Ni2Ge [P63/mmc], +1% biaxial strain in the (0001) plane
functional: DFT-r2SCAN
lattice constant a: 4.020 Å
lattice constant c: 4.998 Å
density: 9.023 g/cm³
mean distance to the nearest neighbour: 2.380 Å
shortest distance from Ge to its first shell of neighbours: 2.321 Å
longest distance from Ge to its first shell of neighbours: 2.636 Å
expt.: unstrained Ni2Ge (NiAs type, P63/mmc): a = 3.95, c = 5.04 Å (composition may deviate from nominal)

SrRhGe3 [I4mm], at 10 GPa
functional: DFT-r2SCAN
lattice constant a: 4.312 Å
lattice constant c: 9.881 Å
density: 7.384 g/cm³
mean distance to the nearest neighbour: 2.545 Å
shortest distance from Ge to its first shell of neighbours: 2.364 Å
longest distance from Ge to its first shell of neighbours: 2.631 Å